DFT results

Crystal & Symmetry & Theory & Result \\
\hline
orthorhombic Ru$_3$Cu & Pmm2 & LAK & N(E) within ~0.2 eV of E$_F$ 1.159 states/eV per atom; mean carrier speed at the Fermi energy 2.981 10⁵ m/s \\
tetragonal GeTiO$_3$ & P4mm & AM05 & hole eff. mass (directional harmonic avg.) 0.651 m0 \\
K3SiCl7 & P4/mbm & r2SCAN & ρ$_{calc}$ 2.207 g/cm3; average nearest-neighbor distance 2.604 Å; a 9.446 Å; c 6.637 Å; average Cl-site bond length (first coordination sphere) 2.820 Å \\
monoclinic HfMnO$_4$ & P2$_1$/c & optB88-vdW & net magnetization 0.00 μB per atom \\